DFT results

Task: estimate the HSE06 result for a Ge_Sn center in Sn2TiO4 (#135) (1 of 8 replaced).
Answer: lattice constant a 8.492 Å, lattice constant c 5.897 Å, mean distance from the doped site to its 3 nearest neighbours 1.946 Å and change in volume per atom -1.418 %

Q: What does r2SCAN give for FeIr9Rh2 (#123)?
A: The lattice constant a is 3.828 Å and the lattice constant c is 11.46 Å.

Q: What does r2SCAN give for a B_C center in Ti2CSb (#166) (1 of 7 replaced)?
A: The lattice constant a is 3.244 Å, the lattice constant c is 20.17 Å, the mean distance from the doped site to its 6 nearest neighbours is 2.205 Å and the change in volume per atom is 0.787 %.

Q: What does PBEsol give for a Mg_Sn center (next to 4 Si) in Si2GeSn (#1) (1 of 8 replaced)?
A: The lattice constant a is 4.039 Å, the lattice constant b is 6.637 Å, the lattice constant c is 7.363 Å, the mean distance from the doped site to its 4 nearest neighbours is 2.899 Å and the change in volume per atom is -4.794 %.